DFT results

Mg2Mn3N10Si5 (No. 8) by DFT-r2SCAN -> E_f -1.1 eV/atom
C3Ta4W (No. 63), without spin polarization by DFT-r2SCAN -> E_f -0.5 eV/atom
AlB2FO4 (No. 8) by DFT-r2SCAN -> E_f -2.8 eV/atom
LiBe2O2F (Cmc21) by DFT-HSE06 -> E_f -2.8 eV/atom
ScTaCo4Sn2 (P4/mmm) by DFT-r2SCAN -> E_f -0.3 eV/atom
F2V (No. 60) by r2SCAN+U+rVV10 -> E_f -3.0 eV/atom
AlF5Mg (No. 71) by DFT-HSE06 -> E_f -3.7 eV/atom
TiAl2Ge (I4/mmm) by DFT-r2SCAN -> E_f -0.4 eV/atom